Calculated properties

Hf6InBi (Pm-3) | r2SCAN+rVV10 | density of states within about 0.2 eV of the Fermi level 1.105 states/eV per atom